First-principles data

[HSE06] V_O near the a-Al2O3/β-Ga2O3(-201) interface, 3.1 Å into the amorphous Al2O3 from interface 1, at a site bonded to 3 Al (remark: one site in one model; one charge is only metastable; this method missed its lab check): transition level above valence band of β-Ga2O3 (+1/0) = 4.30 eV, transition level below conduction band of β-Ga2O3 (+1/0) = -0.10 eV, transition level above valence band of amorphous Al2O3 (+1/0) = 3.62 eV, transition level below conduction band of amorphous Al2O3 (+1/0) = 1.82 eV
[HISS] V_O near the a-SiO2/β-Ga2O3(010) interface, 4.3 Å into the amorphous SiO2 from interface 1, at a site bonded to 2 Si (remark: one site in one model; a nearby site is lower; a lower state of another sort isn't counted; not converged with the cell's size; the same calculation in HSE06 missed its lab check): transition level above valence band of β-Ga2O3 (+2/0) = 2.95 eV